DFT results

RuP3O9 [P-1]; DFT-r2SCAN; max. phonon frequency 1285 1/cm; highest zone-centre LO frequency 1272 1/cm; mean phonon frequency 542 1/cm; Debye temperature from the mean phonon frequency 1039 K; largest frequency gap in the phonon band structure 121 1/cm; zero-point vibrational energy 100.8 meV per atom
tetragonal Zn2GeSiN4 [I-42m, #121], conduction electrons; HSE06 with spin–orbit coupling; thermopower at 900 K for a doping level of 1e+18 cm⁻³ -476 μV K⁻¹; thermopower at 900 K for a doping level of 1e+19 cm⁻³ -281 μV K⁻¹; thermopower at 900 K for a doping level of 1e+20 cm⁻³ -113 μV K⁻¹
monoclinic SrNiP2O7 [P2_1/c, #14]; r2SCAN+U (remark: without LO-TO splitting); highest Γ-point phonon frequency 1181 1/cm
okayamalite (Ca2SiB2O7); DFT-r2SCAN (remark: signs depend on the cell's orientation); frequency-doubling coefficient d14 0.22 pm/V